DFT results

## InGaZnO4 in the amorphous state, O atom (bonded to 1 In and 2 Ga; 2.70 Å from the defect) at interstitial H (charge -1; as H on metal; nearest metals Ga at 1.8 Å, In at 1.9 Å, Ga at 2.7 Å, Zn at 3.0 Å and In at 3.1 Å)
LAK on r²SCAN geometries results
remark: such values missed their lab check; a learned potential made the glass; usually not the lowest form at this charge
NQCC C_Q for ¹⁷O: 4.49 MHz

## reaction MoO(acac)2(OH)* + H* → MoO(acac)2* + H2O* on Mo(321), acac: acetylacetonate
harmonic transition-state theory on optB88-vdW//rev-vdW-DF2 results
remark: the same calculation in rev-vdW-DF2 missed its lab check on barriers; a lower path, on which other bonds change too, may exist; only an estimate, as no saddle converged
base-10 logarithm of the per-site forward rate constant in s⁻¹ at 200 °C and unit coverages: -15.3
base-10 logarithm of the per-site forward rate constant in s⁻¹ at 300 °C and unit coverages: -10.1
base-10 logarithm of the per-site forward rate constant in s⁻¹ at 400 °C and unit coverages: -6.5
log10 of the backward rate constant in site⁻¹ s⁻¹ at 300 °C and unit coverages: -1.0